MoB2O6 in Pmn21 / DFT-r2SCAN / incompressibility: 22 GPa
Aurivillius-phase PbBi2Ta2O9 in Cmc21 / DFT-r2SCAN / incompressibility: 79 GPa
BeThN2 in Pnma / DFT-r2SCAN / incompressibility: 129 GPa
LiTlHgZnS4 in I-4 / DFT-r2SCAN / incompressibility: 50 GPa
HfNb4Si2Sb in C2/m / DFT-r2SCAN / incompressibility: 179 GPa
LiCuCdGeS4 in Pc / DFT-r2SCAN / incompressibility: 55 GPa
Bi3Sb2Cl15 in Cc / r2SCAN+rVV10 / incompressibility: 12 GPa
Hf(CO3)2 (hafnium carbonate) in P21/c / DFT-r2SCAN / incompressibility: 26 GPa
Ti2SnO6 in P-31m / DFT-PBEsol / incompressibility: 210 GPa
MgMoN2 in P63/mmc / r2SCAN+rVV10 / incompressibility: 269 GPa
KHf2As3 in P-3m1 / r2SCAN+rVV10 / incompressibility: 64 GPa
Ba4Zn2O in P4/nmm / DFT-r2SCAN / incompressibility: 10 GPa
Lu5Bi3S12 in P21/m / r2SCAN+rVV10 / incompressibility: 37 GPa
BaZnS2 in P3121 / DFT-r2SCAN / incompressibility: 48 GPa
ScNi4As2 in P42/mnm / DFT-r2SCAN / incompressibility: 169 GPa
NiVO3 in P-1 / r2SCAN+U / incompressibility: 198 GPa
Li3As4O12 in P-1 / r2SCAN+rVV10 / incompressibility: 108 GPa
NaBa2La5Zn18Si6 in P4/mmm / r2SCAN+rVV10 / incompressibility: 41 GPa
Li2SrGeO4 (lithium strontium germanate) in I-42m / DFT-r2SCAN / incompressibility: 91 GPa
Cs3K3Mg5F16 in I4mm / r2SCAN+rVV10 / incompressibility: 64 GPa
BaLuCdPSe2 in Cmcm / r2SCAN+rVV10 / incompressibility: 51 GPa
SrPbYTaO6 in R3 / DFT-r2SCAN / incompressibility: 119 GPa
Ti2PS2 in R-3m / DFT-r2SCAN / incompressibility: 42 GPa
NaCaAlTeO6 in P312 / r2SCAN+rVV10 / incompressibility: 135 GPa
MoGaAl in I41/amd / DFT-r2SCAN / incompressibility: 160 GPa
Sc6InSe2S7 in C2/m / DFT-r2SCAN / incompressibility: 31 GPa
NdGaCl4 in I41/amd / r2SCAN+rVV10 / incompressibility: 38 GPa
high-temperature barium metasilicate / r2SCAN+rVV10 / incompressibility: 64 GPa
SmUN2 in R-3m / DFT-r2SCAN / incompressibility: 168 GPa
Be7HgPo6Te2 in C2 / DFT-r2SCAN / incompressibility: 50 GPa
TaN (tantalum nitride) in P-6 / DFT-r2SCAN / incompressibility: 342 GPa [experiment: TaN (phase not stated): bulk modulus 288 GPa]
Nb36O37 in Cmmm / DFT-r2SCAN / incompressibility: 259 GPa